Relaxed structures from a DFT study of these cases:
- bis(cyclopentadienyl)ruthenium adsorbed on amorphous Si2N2O with 1.7 NH2, 3.4 OH and 3.4 NH per nm²
- the reaction O-H* + RuCp2 → O-Ru(C5H5)* + CpH (RuCp2 = bis(cyclopentadienyl)ruthenium) on amorphous Si2N2O with 1.7 NH2, 3.4 OH and 3.4 NH per nm²
- the reaction N-H* + RuCp2 → N-Ru(C5H5)* + CpH (RuCp2 = bis(cyclopentadienyl)ruthenium) on amorphous Si2N2O with 1.7 NH2, 3.4 OH and 3.4 NH per nm²

They can include metastable forms and reference structures, such as a clean host or a free molecule. Learned potentials proposed many of the starting structures, and made any amorphous part.

A slab (C10H34N38O18RuSi35), relaxed in r2SCAN+rVV10 with the first 43 atoms held:
136
Lattice="10.922 0 0 0.0679 10.7905 0 0 0 32.5" pbc="T T F"
H 0.708 9.594 6
H 10.115 7.177 6.79
N 0.896 10.101 6.853
H 7.608 5.787 6.981
H 4.85 7.588 7.139
H 3.106 3.447 7.18
H 0.412 4.178 7.15
H 6.426 8.573 7.28
H 3.903 5.499 7.486
H 7.761 3.693 7.649
O 9.733 1.228 7.785
H 4.053 0.94 7.923
N 7.094 8.241 7.956
Si 10.594 10.637 7.956
N 2.712 3.195 8.079
Si 4.576 6.609 8.206
Si 7.427 6.565 8.23
Si 10.137 7.73 8.165
N 9.49 9.339 8.226
N 7.232 0.273 8.261
Si 1.631 9.395 8.302
H 3.095 9.39 8.338
N 7.762 3.068 8.436
Si 1.142 3.917 8.402
H 6.286 0.528 8.525
Si 8.35 1.5 8.583
N 0.922 7.84 8.628
Si 3.59 1.934 8.909
Si 7.85 9.495 8.861
N 6.018 6.035 9.082
N 8.939 6.819 9.06
N 0.775 10.541 9.269
N 3.588 7.161 9.469
O 0.424 2.97 9.571
N 1.164 5.246 9.554
Si 1.85 6.815 9.665
O 4.874 2.335 9.835
O 2.588 1.441 10.069
Si 8.107 3.356 10.133
N 8.503 1.684 10.304
N 9.365 4.446 10.44
Si 9.002 6.091 10.548
Si 0.161 4.258 10.594
Si 1.457 0.441 10.607
N 7.654 9.658 10.613
Si 6.164 5.468 10.731
N 6.686 3.828 10.954
Si 3.832 7.177 11.185
Si 7.766 0.536 11.257
Si 5.567 2.565 11.29
O 10.336 6.609 11.29
N 2.101 7.256 11.346
O 2.449 10.036 11.268
N 7.525 6.311 11.391
O 4.797 5.895 11.501
N 0.434 1.043 11.886
N 6.265 1.106 11.972
O 4.383 8.384 12.128
Si 1.801 8.782 12.062
N 0.132 9.111 12.069
O 4.595 3.357 12.3
N 0.426 4.023 12.32
Si 7.958 9.209 12.325
N 8.796 10.729 12.54
Si 10.427 7.641 12.551
Si 10.465 10.616 12.681
Si 0.835 2.422 12.865
Si 8.014 6.416 13.032
N 8.83 7.919 12.976
N 2.452 2.232 13.34
N 6.629 9.325 13.42
Si 5.921 0.171 13.452
Si 3.688 3.37 13.61
Si 3.973 8.977 13.645
Si 10.747 5.074 13.715
N 0.366 6.743 13.703
N 2.3 8.684 13.714
N 8.987 5.155 13.757
N 4.306 10.682 13.767
O 3.199 4.822 14.114
O 10.893 2.154 14.252
N 6.886 6.462 14.293
O 10.727 10.475 14.309
Si 3.241 1.13 14.429
O 6.599 0.984 14.71
Si 6.425 8.086 14.712
O 6.776 3.711 14.779
Si 1.37 7.677 14.777
N 4.377 2.417 14.893
N 4.751 8.182 14.922
Si 7.688 5.049 14.973
N 0.626 4.567 15.146
Si 0.326 0.891 15.226
H 4.21 7.431 15.347
Si 6.043 2.373 15.359
N 2.006 0.69 15.532
Si 2.257 5.015 15.466
H 10.773 9.086 15.533
H 0.34 3.694 15.558
N 2.355 6.685 15.782
O 0.502 8.478 15.907
O 7.275 8.437 16.066
H 2.211 0.006 16.254
H 3.377 3.397 16.433
H 4.729 10.315 16.526
O 10.479 1.022 16.647
H 9.523 1.124 16.597
N 8.084 5.18 16.613
O 2.836 4.153 16.718
H 6.85 9.03 16.702
H 2.2 6.927 16.755
H 8.655 5.964 16.897
N 6.425 2.302 17.018
H 8.335 4.34 17.115
H 6.231 1.454 17.541
H 6.228 3.114 17.587
C 4.46 10.128 17.555
H 4.532 7.892 17.653
H 8.374 10.365 17.67
C 4.346 8.831 18.15
H 4.016 1.38 18.406
C 4.058 0.31 18.55
C 7.991 10.186 18.663
H 7.951 7.953 18.755
C 7.785 8.899 19.247
Ru 5.88 9.962 19.206
H 7.655 1.452 19.507
C 3.947 9.005 19.509
C 7.583 0.383 19.638
C 3.812 10.405 19.755
H 3.777 8.216 20.224
C 7.32 9.091 20.582
H 3.446 0.069 20.687
C 7.236 10.497 20.824
H 7.071 8.311 21.285
H 6.851 0.174 21.743

A slab (C10H34N38O18RuSi35), relaxed in r2SCAN+rVV10 with the first 43 atoms held:
136
Lattice="10.922 0 0 0.0679 10.7905 0 0 0 32.5" pbc="T T F"
H 0.708 9.594 6
H 10.115 7.177 6.79
N 0.896 10.101 6.853
H 7.608 5.787 6.981
H 4.85 7.588 7.139
H 3.106 3.447 7.18
H 0.412 4.178 7.15
H 6.426 8.573 7.28
H 3.903 5.499 7.486
H 7.761 3.693 7.649
O 9.733 1.228 7.785
H 4.053 0.94 7.923
N 7.094 8.241 7.956
Si 10.594 10.637 7.956
N 2.712 3.195 8.079
Si 4.576 6.609 8.206
Si 7.427 6.565 8.23
Si 10.137 7.73 8.165
N 9.49 9.339 8.226
N 7.232 0.273 8.261
Si 1.631 9.395 8.302
H 3.095 9.39 8.338
N 7.762 3.068 8.436
Si 1.142 3.917 8.402
H 6.286 0.528 8.525
Si 8.35 1.5 8.583
N 0.922 7.84 8.628
Si 3.59 1.934 8.909
Si 7.85 9.495 8.861
N 6.018 6.035 9.082
N 8.939 6.819 9.06
N 0.775 10.541 9.269
N 3.588 7.161 9.469
O 0.424 2.97 9.571
N 1.164 5.246 9.554
Si 1.85 6.815 9.665
O 4.874 2.335 9.835
O 2.588 1.441 10.069
Si 8.107 3.356 10.133
N 8.503 1.684 10.304
N 9.365 4.446 10.44
Si 9.002 6.091 10.548
Si 0.161 4.258 10.594
Si 1.457 0.441 10.607
N 7.653 9.661 10.616
Si 6.16 5.466 10.728
N 6.686 3.829 10.955
Si 3.834 7.181 11.186
Si 7.765 0.54 11.26
Si 5.566 2.565 11.291
O 10.335 6.606 11.296
N 2.103 7.258 11.347
O 2.446 10.038 11.274
N 7.522 6.31 11.384
O 4.797 5.897 11.5
N 0.424 1.042 11.878
N 6.268 1.114 11.98
O 4.389 8.387 12.129
Si 1.804 8.781 12.07
N 0.132 9.107 12.075
O 4.591 3.365 12.292
N 0.424 4.019 12.319
Si 7.957 9.216 12.33
N 8.799 10.732 12.541
Si 10.421 7.641 12.556
Si 10.467 10.615 12.68
Si 0.827 2.414 12.862
Si 7.998 6.411 13.025
N 8.82 7.914 12.975
N 2.446 2.217 13.319
N 6.638 9.349 13.436
Si 5.926 0.196 13.475
Si 3.669 3.368 13.592
N 8.983 5.15 13.745
Si 10.746 5.071 13.701
N 0.363 6.741 13.706
N 2.31 8.681 13.721
Si 3.987 8.98 13.651
N 4.31 10.688 13.777
O 3.157 4.813 14.091
O 10.887 2.152 14.253
N 6.87 6.444 14.285
O 10.742 10.474 14.306
Si 3.238 1.134 14.43
O 6.596 1.039 14.72
Si 6.452 8.094 14.704
Si 1.375 7.672 14.782
N 4.357 2.433 14.88
N 4.78 8.185 14.92
O 6.746 3.767 14.962
Si 7.729 5.064 14.986
Si 0.324 0.891 15.234
N 0.591 4.574 15.154
Si 5.994 2.386 15.418
H 4.259 7.431 15.361
N 2.004 0.729 15.546
H 0.324 3.677 15.53
Si 2.234 5.005 15.456
H 10.811 9.117 15.516
N 2.352 6.668 15.773
O 0.499 8.474 15.904
O 7.347 8.505 16.013
H 2.227 0.142 16.343
H 3.333 3.361 16.424
H 7.802 7.76 16.425
N 8.355 5.327 16.547
H 9.524 0.886 16.645
H 9.349 5.509 16.61
H 3.326 9.085 16.647
O 10.482 0.976 16.657
O 2.8 4.126 16.698
H 2.347 6.938 16.753
N 6.235 2.25 17.101
H 5.039 5.836 17.193
H 8.056 4.737 17.31
H 5.764 9.891 17.38
H 5.942 1.393 17.551
C 3.601 9.384 17.644
H 5.969 3.035 17.681
C 4.902 9.833 18.031
C 5.037 6.063 18.25
H 7.093 6.875 18.614
H 1.723 9.086 18.822
C 2.765 9.368 18.802
H 2.986 5.43 18.874
C 6.123 6.608 19.004
C 3.937 5.862 19.142
Ru 4.45 7.994 19.09
C 4.867 10.098 19.436
C 3.55 9.807 19.911
H 5.692 10.445 20.039
C 4.344 6.283 20.444
C 5.694 6.741 20.36
H 3.207 9.907 20.929
H 6.287 7.124 21.177
H 3.738 6.254 21.336

A slab (C10H34N38O18RuSi35), relaxed in r2SCAN+rVV10 with the first 43 atoms held:
136
Lattice="10.922 0 0 0.0679 10.7905 0 0 0 32.5" pbc="T T F"
H 0.708 9.594 6
H 10.115 7.177 6.79
N 0.896 10.101 6.853
H 7.608 5.787 6.981
H 4.85 7.588 7.139
H 3.106 3.447 7.18
H 0.412 4.178 7.15
H 6.426 8.573 7.28
H 3.903 5.499 7.486
H 7.761 3.693 7.649
O 9.733 1.228 7.785
H 4.053 0.94 7.923
N 7.094 8.241 7.956
Si 10.594 10.637 7.956
N 2.712 3.195 8.079
Si 4.576 6.609 8.206
Si 7.427 6.565 8.23
Si 10.137 7.73 8.165
N 9.49 9.339 8.226
N 7.232 0.273 8.261
Si 1.631 9.395 8.302
H 3.095 9.39 8.338
N 7.762 3.068 8.436
Si 1.142 3.917 8.402
H 6.286 0.528 8.525
Si 8.35 1.5 8.583
N 0.922 7.84 8.628
Si 3.59 1.934 8.909
Si 7.85 9.495 8.861
N 6.018 6.035 9.082
N 8.939 6.819 9.06
N 0.775 10.541 9.269
N 3.588 7.161 9.469
O 0.424 2.97 9.571
N 1.164 5.246 9.554
Si 1.85 6.815 9.665
O 4.874 2.335 9.835
O 2.588 1.441 10.069
Si 8.107 3.356 10.133
N 8.503 1.684 10.304
N 9.365 4.446 10.44
Si 9.002 6.091 10.548
Si 0.161 4.258 10.594
Si 1.455 0.444 10.606
N 7.652 9.662 10.617
Si 6.164 5.47 10.732
N 6.687 3.83 10.955
Si 3.835 7.182 11.183
Si 7.765 0.54 11.261
Si 5.567 2.565 11.29
O 10.339 6.604 11.29
N 2.104 7.259 11.346
O 2.45 10.043 11.268
N 7.524 6.314 11.394
O 4.801 5.902 11.504
N 0.423 1.044 11.877
N 6.269 1.113 11.986
O 4.392 8.398 12.112
Si 1.802 8.786 12.057
N 0.132 9.11 12.053
O 4.584 3.365 12.282
N 0.427 4.019 12.319
Si 7.96 9.215 12.33
Si 10.43 7.643 12.545
N 8.798 10.734 12.542
Si 10.467 10.613 12.673
Si 0.826 2.414 12.864
Si 8.012 6.425 13.037
N 8.835 7.923 12.972
N 2.446 2.214 13.316
N 6.648 9.338 13.447
Si 5.935 0.187 13.481
Si 3.668 3.367 13.584
Si 3.981 8.978 13.633
Si 10.751 5.077 13.7
N 8.995 5.155 13.732
N 0.369 6.749 13.702
N 2.304 8.691 13.706
N 4.319 10.68 13.778
O 3.17 4.815 14.085
O 10.895 2.142 14.26
N 6.92 6.472 14.331
O 10.747 10.459 14.295
Si 3.243 1.129 14.418
O 6.595 1.026 14.733
Si 6.431 8.102 14.731
O 6.743 3.753 14.817
Si 1.384 7.679 14.772
N 4.359 2.428 14.868
N 4.749 8.149 14.889
Si 7.739 5.037 14.972
N 0.61 4.572 15.142
Si 0.333 0.871 15.225
H 4.203 7.405 15.32
Si 6.006 2.407 15.372
Si 2.245 5.008 15.448
N 2.015 0.705 15.534
H 0.316 3.699 15.551
H 10.795 9.084 15.56
N 2.368 6.674 15.76
O 0.534 8.478 15.92
O 7.209 8.581 16.091
H 2.237 0.075 16.297
H 3.347 3.373 16.426
H 9.539 0.84 16.632
N 8.288 5.067 16.566
H 4.648 9.735 16.604
O 10.496 0.934 16.655
O 2.821 4.143 16.698
H 2.329 6.944 16.737
H 9.113 5.596 16.803
H 6.7 8.46 16.907
H 5.307 6.022 17.023
N 6.285 2.378 17.058
H 8.189 4.24 17.137
H 5.964 1.564 17.567
H 6.022 3.209 17.575
C 4.489 9.816 17.67
H 2.331 9.236 17.903
C 5.3 6.212 18.087
C 3.267 9.533 18.356
H 6.507 10.419 18.449
H 7.404 6.848 18.497
C 5.474 10.169 18.648
H 3.214 5.664 18.67
C 6.411 6.653 18.871
C 4.185 6.032 18.959
Ru 4.808 8.132 19.035
C 3.496 9.718 19.755
C 4.857 10.111 19.936
C 5.981 6.745 20.229
C 4.605 6.362 20.283
H 2.766 9.582 20.538
H 5.335 10.323 20.88
H 6.588 7.049 21.067
H 3.991 6.325 21.17

A slab (C10H34N38O18RuSi35), relaxed in r2SCAN+rVV10 with the first 43 atoms held:
136
Lattice="10.922 0 0 0.0679 10.7905 0 0 0 32.5" pbc="T T F"
H 0.708 9.594 6
H 10.115 7.177 6.79
N 0.896 10.101 6.853
H 7.608 5.787 6.981
H 4.85 7.588 7.139
H 3.106 3.447 7.18
H 0.412 4.178 7.15
H 6.426 8.573 7.28
H 3.903 5.499 7.486
H 7.761 3.693 7.649
O 9.733 1.228 7.785
H 4.053 0.94 7.923
N 7.094 8.241 7.956
Si 10.594 10.637 7.956
N 2.712 3.195 8.079
Si 4.576 6.609 8.206
Si 7.427 6.565 8.23
Si 10.137 7.73 8.165
N 9.49 9.339 8.226
N 7.232 0.273 8.261
Si 1.631 9.395 8.302
H 3.095 9.39 8.338
N 7.762 3.068 8.436
Si 1.142 3.917 8.402
H 6.286 0.528 8.525
Si 8.35 1.5 8.583
N 0.922 7.84 8.628
Si 3.59 1.934 8.909
Si 7.85 9.495 8.861
N 6.018 6.035 9.082
N 8.939 6.819 9.06
N 0.775 10.541 9.269
N 3.588 7.161 9.469
O 0.424 2.97 9.571
N 1.164 5.246 9.554
Si 1.85 6.815 9.665
O 4.874 2.335 9.835
O 2.588 1.441 10.069
Si 8.107 3.356 10.133
N 8.503 1.684 10.304
N 9.365 4.446 10.44
Si 9.002 6.091 10.548
Si 0.161 4.258 10.594
Si 1.457 0.441 10.607
N 7.654 9.658 10.613
Si 6.163 5.468 10.731
N 6.686 3.828 10.954
Si 3.832 7.177 11.186
Si 7.767 0.536 11.256
Si 5.567 2.565 11.29
O 10.336 6.609 11.29
N 2.1 7.256 11.346
O 2.449 10.036 11.268
N 7.525 6.31 11.39
O 4.797 5.895 11.501
N 0.434 1.043 11.886
N 6.265 1.106 11.971
O 4.383 8.383 12.129
Si 1.801 8.782 12.062
N 0.132 9.111 12.07
O 4.595 3.357 12.301
N 0.425 4.023 12.32
Si 7.958 9.209 12.324
N 8.796 10.729 12.539
Si 10.426 7.641 12.551
Si 10.465 10.617 12.682
Si 0.835 2.423 12.865
Si 8.014 6.415 13.031
N 8.829 7.918 12.976
N 2.452 2.232 13.341
N 6.628 9.325 13.419
Si 5.921 0.171 13.451
Si 3.688 3.37 13.611
Si 3.973 8.978 13.646
Si 10.746 5.074 13.715
N 0.365 6.743 13.704
N 2.3 8.684 13.715
N 8.986 5.155 13.758
N 4.306 10.682 13.766
O 3.199 4.822 14.115
O 10.893 2.155 14.253
N 6.883 6.461 14.289
O 10.726 10.476 14.311
Si 3.242 1.129 14.429
O 6.6 0.985 14.709
Si 6.425 8.086 14.71
O 6.774 3.712 14.783
Si 1.369 7.677 14.778
N 4.377 2.416 14.894
N 4.752 8.183 14.923
Si 7.686 5.051 14.973
N 0.626 4.567 15.146
Si 0.328 0.892 15.227
H 4.211 7.432 15.349
Si 6.042 2.373 15.36
N 2.007 0.687 15.533
Si 2.256 5.016 15.467
H 10.771 9.085 15.533
H 0.338 3.695 15.561
N 2.354 6.685 15.783
O 0.5 8.477 15.907
O 7.282 8.434 16.059
H 2.211 0 16.252
H 3.373 3.396 16.435
H 4.745 10.306 16.538
O 10.482 1.026 16.649
H 9.527 1.138 16.6
N 8.079 5.188 16.613
O 2.834 4.154 16.719
H 6.863 9.024 16.703
H 2.198 6.926 16.756
H 8.662 5.965 16.891
N 6.425 2.296 17.02
H 8.319 4.347 17.119
H 6.235 1.442 17.535
H 6.217 3.101 17.594
C 4.489 10.11 17.57
H 8.409 10.339 17.647
H 4.577 7.872 17.651
C 4.388 8.807 18.154
H 4.044 1.352 18.441
C 4.093 0.282 18.576
C 8.035 10.164 18.644
H 7.999 7.931 18.741
C 7.836 8.877 19.233
Ru 5.927 9.938 19.206
H 7.703 1.431 19.486
C 4.002 8.968 19.518
C 7.634 0.362 19.619
C 3.863 10.365 19.779
H 3.848 8.172 20.23
C 7.38 9.072 20.571
H 3.508 0.019 20.719
C 7.297 10.478 20.81
H 7.134 8.293 21.276
H 6.916 0.157 21.729

A slab (C10H34N38O18RuSi35), relaxed in r2SCAN+rVV10 with the first 43 atoms held:
136
Lattice="10.922 0 0 0.0679 10.7905 0 0 0 32.5" pbc="T T F"
H 0.708 9.594 6
H 10.115 7.177 6.79
N 0.896 10.101 6.853
H 7.608 5.787 6.981
H 4.85 7.588 7.139
H 3.106 3.447 7.18
H 0.412 4.178 7.15
H 6.426 8.573 7.28
H 3.903 5.499 7.486
H 7.761 3.693 7.649
O 9.733 1.228 7.785
H 4.053 0.94 7.923
N 7.094 8.241 7.956
Si 10.594 10.637 7.956
N 2.712 3.195 8.079
Si 4.576 6.609 8.206
Si 7.427 6.565 8.23
Si 10.137 7.73 8.165
N 9.49 9.339 8.226
N 7.232 0.273 8.261
Si 1.631 9.395 8.302
H 3.095 9.39 8.338
N 7.762 3.068 8.436
Si 1.142 3.917 8.402
H 6.286 0.528 8.525
Si 8.35 1.5 8.583
N 0.922 7.84 8.628
Si 3.59 1.934 8.909
Si 7.85 9.495 8.861
N 6.018 6.035 9.082
N 8.939 6.819 9.06
N 0.775 10.541 9.269
N 3.588 7.161 9.469
O 0.424 2.97 9.571
N 1.164 5.246 9.554
Si 1.85 6.815 9.665
O 4.874 2.335 9.835
O 2.588 1.441 10.069
Si 8.107 3.356 10.133
N 8.503 1.684 10.304
N 9.365 4.446 10.44
Si 9.002 6.091 10.548
Si 0.161 4.258 10.594
Si 1.455 0.443 10.607
N 7.654 9.66 10.616
Si 6.161 5.467 10.729
N 6.686 3.829 10.955
Si 3.834 7.182 11.185
Si 7.766 0.539 11.259
Si 5.567 2.565 11.29
O 10.335 6.604 11.297
N 2.102 7.258 11.346
O 2.446 10.039 11.271
N 7.523 6.31 11.387
O 4.798 5.899 11.501
N 0.424 1.043 11.879
N 6.268 1.113 11.978
O 4.39 8.393 12.12
Si 1.801 8.783 12.065
N 0.13 9.108 12.069
O 4.591 3.365 12.29
N 0.423 4.019 12.321
Si 7.958 9.216 12.332
N 8.799 10.733 12.542
Si 10.422 7.641 12.555
Si 10.466 10.615 12.679
Si 0.829 2.414 12.865
Si 8 6.413 13.028
N 8.822 7.915 12.976
N 2.448 2.217 13.319
N 6.639 9.347 13.439
Si 5.93 0.196 13.474
Si 3.67 3.369 13.59
Si 3.984 8.984 13.641
Si 10.748 5.075 13.703
N 8.985 5.152 13.75
N 0.366 6.745 13.707
N 2.307 8.687 13.714
N 4.315 10.689 13.774
O 3.159 4.815 14.086
O 10.898 2.148 14.261
N 6.875 6.448 14.292
O 10.743 10.471 14.304
Si 3.242 1.134 14.426
O 6.599 1.042 14.715
Si 6.444 8.095 14.709
Si 1.382 7.677 14.78
N 4.359 2.434 14.877
N 4.769 8.18 14.905
O 6.748 3.768 14.959
Si 7.731 5.065 14.99
Si 0.333 0.882 15.235
N 0.596 4.578 15.154
Si 5.997 2.387 15.415
H 4.235 7.442 15.359
N 2.015 0.71 15.541
H 0.33 3.682 15.533
Si 2.239 5.009 15.453
H 10.809 9.112 15.521
N 2.361 6.673 15.769
O 0.508 8.478 15.907
O 7.306 8.516 16.034
H 2.243 0.106 16.324
H 3.345 3.365 16.412
H 7.735 7.775 16.478
N 8.343 5.314 16.558
H 9.329 5.529 16.634
H 9.537 0.874 16.65
O 10.495 0.961 16.66
O 2.806 4.124 16.69
H 2.37 6.951 16.746
H 4.509 9.512 16.725
N 6.233 2.244 17.097
H 5.125 5.934 17.187
H 8.058 4.695 17.303
H 5.945 1.379 17.536
H 5.95 3.019 17.682
C 4.286 9.639 17.774
H 2.1 9.123 17.915
C 5.074 6.098 18.254
C 3.023 9.401 18.407
H 6.277 10.198 18.632
H 2.978 5.492 18.743
H 7.135 6.811 18.768
C 5.226 9.998 18.789
C 3.925 5.881 19.078
C 6.137 6.558 19.092
Ru 4.504 7.992 19.19
C 3.187 9.619 19.811
C 4.546 9.99 20.047
C 4.278 6.207 20.421
C 5.645 6.624 20.432
H 2.416 9.527 20.559
H 4.982 10.219 21.007
H 3.629 6.141 21.28
H 6.208 6.934 21.298

A slab (C10H34N38O18RuSi35), relaxed in r2SCAN+rVV10 with the first 43 atoms held:
136
Lattice="10.922 0 0 0.0679 10.7905 0 0 0 32.5" pbc="T T F"
H 0.708 9.594 6
H 10.115 7.177 6.79
N 0.896 10.101 6.853
H 7.608 5.787 6.981
H 4.85 7.588 7.139
H 3.106 3.447 7.18
H 0.412 4.178 7.15
H 6.426 8.573 7.28
H 3.903 5.499 7.486
H 7.761 3.693 7.649
O 9.733 1.228 7.785
H 4.053 0.94 7.923
N 7.094 8.241 7.956
Si 10.594 10.637 7.956
N 2.712 3.195 8.079
Si 4.576 6.609 8.206
Si 7.427 6.565 8.23
Si 10.137 7.73 8.165
N 9.49 9.339 8.226
N 7.232 0.273 8.261
Si 1.631 9.395 8.302
H 3.095 9.39 8.338
N 7.762 3.068 8.436
Si 1.142 3.917 8.402
H 6.286 0.528 8.525
Si 8.35 1.5 8.583
N 0.922 7.84 8.628
Si 3.59 1.934 8.909
Si 7.85 9.495 8.861
N 6.018 6.035 9.082
N 8.939 6.819 9.06
N 0.775 10.541 9.269
N 3.588 7.161 9.469
O 0.424 2.97 9.571
N 1.164 5.246 9.554
Si 1.85 6.815 9.665
O 4.874 2.335 9.835
O 2.588 1.441 10.069
Si 8.107 3.356 10.133
N 8.503 1.684 10.304
N 9.365 4.446 10.44
Si 9.002 6.091 10.548
Si 0.161 4.258 10.594
Si 1.459 0.438 10.61
N 7.655 9.659 10.609
Si 6.163 5.466 10.729
N 6.687 3.829 10.953
Si 3.832 7.171 11.188
Si 7.769 0.537 11.255
Si 5.568 2.567 11.287
O 10.335 6.609 11.292
N 2.102 7.254 11.347
O 2.449 10.032 11.273
N 7.522 6.307 11.394
O 4.794 5.885 11.497
N 0.431 1.037 11.887
N 6.268 1.111 11.965
O 4.391 8.364 12.145
Si 1.807 8.777 12.073
N 0.137 9.107 12.086
O 4.598 3.36 12.296
N 0.421 4.019 12.318
Si 7.96 9.208 12.315
N 8.798 10.726 12.537
Si 10.423 7.637 12.558
Si 10.466 10.612 12.689
Si 0.83 2.418 12.864
Si 7.999 6.409 13.041
N 8.822 7.913 12.974
N 2.449 2.226 13.323
Si 5.916 0.184 13.442
N 6.626 9.34 13.402
Si 3.68 3.367 13.597
Si 10.743 5.067 13.709
N 0.365 6.737 13.706
N 2.315 8.668 13.724
Si 3.989 8.969 13.662
N 4.306 10.68 13.75
N 8.982 5.148 13.755
O 3.18 4.814 14.101
O 10.895 2.149 14.254
N 6.882 6.457 14.317
O 10.711 10.473 14.322
Si 3.24 1.123 14.408
O 6.596 1.004 14.702
Si 6.456 8.106 14.696
Si 1.384 7.657 14.783
N 4.367 2.414 14.875
O 6.754 3.751 14.952
Si 7.743 5.054 15.013
N 4.786 8.213 14.959
N 0.611 4.562 15.14
Si 0.329 0.89 15.229
Si 6.011 2.367 15.402
H 4.265 7.462 15.408
N 2.012 0.663 15.51
Si 2.243 4.991 15.459
H 10.807 9.09 15.523
H 0.272 3.744 15.619
N 2.363 6.658 15.784
O 0.522 8.472 15.908
O 7.407 8.54 15.963
H 7.503 9.492 16.066
H 2.27 10.7 16.163
H 3.346 3.34 16.399
N 8.419 5.155 16.552
O 10.512 1.014 16.664
H 9.56 1.153 16.655
O 2.796 4.088 16.691
H 9.118 5.87 16.701
H 2.246 6.901 16.762
N 6.272 2.186 17.074
H 5.397 5.271 17.061
H 7.859 5.024 17.388
H 5.912 1.363 17.534
H 6.206 2.987 17.692
H 6.815 7.375 17.985
C 5.339 5.692 18.055
C 6.078 6.816 18.541
H 8.366 3.144 18.581
H 3.74 4.452 19.001
C 4.447 5.261 19.085
C 8.072 3.575 19.525
H 9.429 5.346 19.708
Ru 6.503 5.09 19.819
C 5.635 7.081 19.872
C 8.641 4.738 20.126
H 6.476 2.179 20.25
C 4.63 6.122 20.208
C 7.075 3.062 20.41
H 5.999 7.868 20.515
H 4.103 6.058 21.147
C 8.001 4.94 21.387
C 7.034 3.904 21.562
H 8.21 5.737 22.084
H 6.385 3.779 22.415

A slab (H24N38O18Si35), relaxed in r2SCAN+rVV10 with the first 43 atoms held:
115
Lattice="10.922 0 0 0.0679 10.7905 0 0 0 32.5" pbc="T T F"
H 0.708 9.594 6
H 10.115 7.177 6.79
N 0.896 10.101 6.853
H 7.608 5.787 6.981
H 4.85 7.588 7.139
H 3.106 3.447 7.18
H 0.412 4.178 7.15
H 6.426 8.573 7.28
H 3.903 5.499 7.486
H 7.761 3.693 7.649
O 9.733 1.228 7.785
H 4.053 0.94 7.923
N 7.094 8.241 7.956
Si 10.594 10.637 7.956
N 2.712 3.195 8.079
Si 4.576 6.609 8.206
Si 7.427 6.565 8.23
Si 10.137 7.73 8.165
N 9.49 9.339 8.226
N 7.232 0.273 8.261
Si 1.631 9.395 8.302
H 3.095 9.39 8.338
N 7.762 3.068 8.436
Si 1.142 3.917 8.402
H 6.286 0.528 8.525
Si 8.35 1.5 8.583
N 0.922 7.84 8.628
Si 3.59 1.934 8.909
Si 7.85 9.495 8.861
N 6.018 6.035 9.082
N 8.939 6.819 9.06
N 0.775 10.541 9.269
N 3.588 7.161 9.469
O 0.424 2.97 9.571
N 1.164 5.246 9.554
Si 1.85 6.815 9.665
O 4.874 2.335 9.835
O 2.588 1.441 10.069
Si 8.107 3.356 10.133
N 8.503 1.684 10.304
N 9.365 4.446 10.44
Si 9.002 6.091 10.548
Si 0.161 4.258 10.594
Si 1.457 0.44 10.609
N 7.651 9.655 10.612
Si 6.162 5.466 10.728
N 6.687 3.829 10.953
Si 3.834 7.176 11.187
Si 7.765 0.535 11.251
Si 5.569 2.564 11.288
O 10.337 6.606 11.292
N 2.103 7.256 11.348
O 2.45 10.036 11.271
N 7.522 6.311 11.385
O 4.794 5.889 11.497
N 0.431 1.039 11.89
N 6.266 1.105 11.96
O 4.392 8.375 12.137
Si 1.806 8.781 12.067
N 0.136 9.109 12.074
O 4.602 3.36 12.301
N 0.418 4.017 12.325
Si 7.956 9.213 12.327
N 8.797 10.73 12.532
Si 10.422 7.643 12.55
Si 10.462 10.612 12.683
Si 0.834 2.415 12.87
Si 7.997 6.42 13.028
N 8.824 7.917 12.971
N 2.454 2.232 13.324
N 6.637 9.339 13.433
Si 5.933 0.187 13.454
Si 3.68 3.378 13.599
Si 10.738 5.077 13.704
N 8.978 5.157 13.746
N 0.359 6.746 13.706
N 2.312 8.679 13.719
Si 3.991 8.98 13.654
N 4.318 10.689 13.748
O 3.168 4.823 14.1
O 10.921 2.14 14.278
N 6.869 6.455 14.288
O 10.711 10.463 14.312
Si 3.252 1.129 14.405
O 6.611 1.04 14.678
Si 6.445 8.101 14.719
Si 1.375 7.674 14.775
N 4.353 2.432 14.893
O 6.713 3.756 14.857
N 4.77 8.211 14.948
Si 7.7 5.044 14.965
Si 0.339 0.855 15.228
N 0.59 4.576 15.154
Si 6.006 2.376 15.381
H 4.242 7.465 15.393
N 2.03 0.639 15.5
H 0.325 3.669 15.504
Si 2.233 5.006 15.458
H 10.766 9.075 15.548
N 2.344 6.671 15.784
O 0.515 8.481 15.911
O 7.329 8.515 16.03
H 2.295 10.622 16.082
H 3.352 3.37 16.382
H 7.741 7.776 16.488
O 10.46 0.927 16.635
N 8.258 5.207 16.562
O 2.795 4.107 16.692
H 9.222 5.481 16.692
H 2.196 6.909 16.758
N 6.28 2.223 17.054
H 8 4.481 17.217
H 0.049 1.138 17.417
H 6.545 1.317 17.408
H 5.734 2.737 17.727
